DFT results

B1 cesium chloride | DFT-r2SCAN | conduction-band effective mass: 0.42 m_0
Cd2SSe (P-4m2, tetragonal), uniaxial strain ε = +2% along [001] | WC | conduction-band effective mass: 0.07 m_0
TiSiC2 (P3m1, trigonal), uniaxial strain ε = +0.75% along [11-20] | DFT-PBEsol (remark: doubtful) | conduction-band effective mass: 0.25 m_0
perovskite potassium magnesium fluoride (Pm-3m, cubic) | DFT-PBE | conduction-band effective mass: 0.52 m_0